First-principles data

HSE06-D3(BJ)//r²SCAN+rVV10 gives the ligand transfer F* + Si(CH3)4 → CH3* + SiF(CH3)3, which hands CH3 to a top Sn atom (originally bonded to 5 O and 1 F) on fluorinated rutile SnO2(110) surface with F coverage of 9.3 nm⁻² (1.29 nm² cell) (remark: not checked against measurements; sensitive to the slab's thickness; the product has a lower form) a reaction energy ΔE = E(separated products) − E(separated reactants) of 0.67 eV and an E_des of the gaseous product of 1.49 eV.